crystal  symmetry  case  method  remark  surface energy γ [J m-2]  experimental value
W3GeSi5(0 1 0) surface  No. 42  13.7 Å film  PET-OMat-S (machine-learned potential)  -  2.04  -
CrGeTe2(0 0 1) surface  No. 58  6.1 Å film  PET-OMat-S (machine-learned potential)  -  0.43  -
ordered HgSe0.8Te0.2(1 0 0) surface  No. 119  6.6 Å film  DFT-r2SCAN  -  0.20  -
niobium(II) sulfide(11-20) surface  No. 187  8.2 Å film  DFT-r2SCAN  -  1.38  -
mercury(II) telluride(1 1 0) surface  No. 216  9.4 Å film  DFT-PBE  -  0.11  -
zincblende cadmium(II) selenide(1 1 0) surface  No. 216  8.6 Å film  PET-MAD-S 1.6 (machine-learned potential)  -  0.36  -
WC-type tantalum(III) nitride(11-20) surface  -  8.8 Å film  rev-vdW-DF2  doubtful: it includes the strain energy of another functional's geometry  3.54  -
TaMo  Pm-3m  (110) surface, 9.0 Å film  EAM (force field)  -  2.16  -
IrPd2NiGe2(0 1 0) surface  No. 11  5.7 Å film  SevenNet-0 (machine-learned potential)  -  1.32  -
ferroelectric lithium metatantalate(11-20) surface  No. 161  7.7 Å film  DFT-PBE  doubtful: it includes the strain energy of another functional's geometry  1.36  -
elemental iron(1 1 1) surface  No. 225  13.8 Å film  DFT-PBE  doubtful: it includes the strain energy of another functional's geometry  2.73  Fe (δ, Im-3m): mean surface energy = 1.91 J/m² (at melting point, in argon, zero creep)
WP2  Cmc21  (010) surface, 11.2 Å film  DFT-PBE  -  1.41  -
gallium monophosphide(1 1 0) surface  -  11.5 Å film  DFT-r2SCAN  doubtful: it includes the strain energy of another functional's geometry  0.92  surface energy = 1.9 J/m² (zinc-blende, (110) face)
α-cristobalite germanium(IV) oxide(0 0 1) surface  -  5.5 Å film  revPBE  doubtful: it includes the strain energy of another functional's geometry  1.32  -
ThBi2(1 0 0) surface  No. 129  6.8 Å film  PET-OMat-S (machine-learned potential)  -  0.81  -
CrAu4(1 1 0) surface  No. 87  13.9 Å film  PET-OMat-S (machine-learned potential)  -  1.04  -